Calculated properties

compound & symmetry & functional & remark & maximum zone-center phonon frequency (no LO-TO splitting) [cm⁻¹] \\
\hline
GaPdY₂ & P4/mmm & PBEsol & without LO-TO splitting & 177 \\
InGa3N2As2 & R3m & PBEsol & without LO-TO splitting & 597 \\
Mg5AgIn4 & P4/mmm & PET-OMat-S (machine-learned potential) & without LO-TO splitting & 218 \\
Cr₃V₅ & P4/mmm & SevenNet-l3i5 (machine-learned potential) & without LO-TO splitting & 286 \\
InZnZr₂ & I4/mmm & PET-OMat-S (machine-learned potential) & without LO-TO splitting & 192 \\
AuAg₃S₂ & Ibam & PET-OMAD-S (machine-learned potential) & doubtful: it relaxed to a cell whose proportions differ from the given one's by over 8%; without LO-TO splitting & 287 \\
Zn₃ZrY₂ & P-3m1 & PET-OMAD-S (machine-learned potential) & without LO-TO splitting & 180 \\
ZnSc₃N & Cmcm & PBEsol & without LO-TO splitting & 450 \\